Within rev-vdW-DF2, TiCl4 in P21/c (remark: has imaginary modes) is found to have a phonon cutoff frequency ν_max, excluding LO–TO splitting of 497 cm^-1, a ZPE of 0.034 eV/atom and a vibrational entropy S_vib(298 K), per mol f.u. of 202.6 J/(mol K). Within transition-state theory on r2SCAN+rVV10, the reaction [I]* + Hf(NMe2)4 → NMe2* + [I]Hf(NMe2)3 (Hf(NMe2)4 = tetrakis(dimethylamido)hafnium) at a full inhibitor layer of iodoethane (bound by EtI → C2H5* + I*; 2.7 per nm²), less one molecule per cell, on clean Cu(111) surface (lateral cell area 1.48 nm², under 10 Pa of gas) (remark: not checked against measurements; with estimated vibrations) is found to have a common logarithm of the net per-site reaction rate in s⁻¹ at 150 °C, competition from other reactions ignored of -8.6, a common logarithm of the net per-site reaction rate in s⁻¹ at 250 °C, competition from other reactions ignored of -8.0 and a common logarithm of the net per-site reaction rate in s⁻¹ at 350 °C, competition from other reactions ignored of -7.5. Within harmonic transition-state theory on optB88-vdW//rev-vdW-DF2, the reaction Ru(tmm)(CO)3* → Ru(tmm)(CO)2* + CO* on Ru(0001) precovered with 7.5 H per nm² (1.59 nm² cell, tmm: trimethylenemethane) (remark: the same calculation in rev-vdW-DF2 missed its lab check on clean surfaces' barriers; no saddle, as the path falls straight to the products; may be too fast, as any rise to the separated fragments isn't counted) is found to have a log10(s_r) at 300 °C, with s_r the reactive sticking coefficient without blocking by the layer of 0.0. the aqueous cleavage of the In-O bond of In(OH)2(H2O)-OSn(OH)3 (a cluster model of an oxide of In, Ga, Zn or Sn, such as IGZO or ITO) by oxalic acid (1 M etchant, 3 more waters treated explicitly, bond from the metal to the incoming group forms first) was studied in ωB97M-V/C-PCM//B3LYP-D4 (remark: this method missed its lab check; the metal has fewer neighbors than in many solids, so may react far more easily than its film; the metal may hold too few waters; ωB97M-V's barriers on metals are below measured ones; forms with a further bridge, which can be much lower, were left out), where its ΔG‡(25 °C, largest rise from reactants or any earlier minimum) equals 53.9 kJ/mol and its log10 of the reaction rate per bond in 1/s from the Eyring equation at 25 °C with 1 M etchant equals 3.4. Within BEEF-vdW on rev-vdW-DF2 geometries, an ordered monolayer of the alcohol C18H38O (R-OH → RO* + H*, R = octadecyl, H* on a surface anion) on pristine m-WO3(001) (packing density 3.69 molecules/nm², 2 per supercell) (remark: this kind of calculation missed its lab check; such changes were mostly too negative; protons moved, so the layer isn't quite the equation's product) is found to have a ΔΦ (vacuum level shift, no band bending) of -1.79 eV. the Σ15 (5-12)[11-2] symmetric tilt grain boundary in fluorite CoSi2 was studied in RPBE (remark: not checked against measurements; may include another fault beside the boundary; a lower structure may exist), where its ideal work of separation equals 2.23 J/m2. The etch step (*Si)2(*SiH)SiH + I(g) → (*Si)2(*SiH)Si• + HI(g) (I• taking H) on hydrogen-passivated Si(100)-2×1 surface with one hydrogen atom on each dimer atom (1.18 nm² slab model) was studied in r2SCAN+rVV10 (remark: this method missed its lab check on barriers; a lower path may exist; semilocal DFT tends to lower or remove radicals' barriers; the products lie above the transition state; the saddle covers only part of the step; without the halogen atom's spin-orbit coupling), where its transition-state energy relative to the separated reactants equals -0.47 eV. The reaction O-H* + MoO2Cl2 → O-MoO2Cl* + HCl at a full inhibitor layer of butyl(dimethylamino)dimethylsilane (bound by SiMe2(nBu)(NMe2) + H* → SiC6H15* + C2H7N; 2.7 per nm²), less one molecule per cell, on a-Al2O3 slab with 7.2 surface OH per nm² (lateral cell area 1.11 nm², under 10 Pa of gas) was studied in transition-state theory on HSE06-D3(BJ)//r2SCAN+rVV10 (remark: not checked against measurements; one patch of a glass that a learned potential made; the reference layer relaxed to a lower form; the slab has a lower form; with estimated vibrations), where its Arrhenius activation energy of the surface reaction starting from the adsorbed state at 400 °C equals 0.88 eV, its log10 of the forward rate constant from the adsorbed state (s⁻¹) at 400 °C equals 6.7, its log10 of the reverse rate constant in s⁻¹ at 400 °C equals 8.8 and its lg of the reactive collision probability at the surface at 400 °C equals -3.1.